Computed values

Task: estimate the r2SCAN meta-GGA result for Be on In's site next to P on In's site in zinc-blende InP in F-43m (charge +1, Cs symmetry, local vibrational mode: the 14th highest of 14 found about its light atoms, in a phonon gap) (remark: further local modes may be missing; the cell may be too small).
Answer: angle between ⟨100⟩ and the displacement of the defect P atom 9 degrees